Calculated properties

formula  space group  system  functional  result
SnTiSe4  P-3m1, #164  (0001) in-plane biaxial strain of +0.5%  PBE+rVV10L  DOS near E_F (about ±0.2 eV) 0.219 states/eV per atom
TaWGe2Si2  P4mm, #99  -  DFT-LDA  DOS near E_F (about ±0.2 eV) 0.257 states/eV per atom
CoNiAl2  P21  at 9 GPa  DFT-LDA  DOS near E_F (about ±0.2 eV) 0.735 states/eV per atom
HoOs2Ge2  I4/mmm  -  r²SCAN+rVV10  DOS near E_F (about ±0.2 eV) 0.972 states/eV per atom; spin polarization near the Fermi level -38.60 %; highest spin magnetic moment among all atomic sites 3.921 Bohr magnetons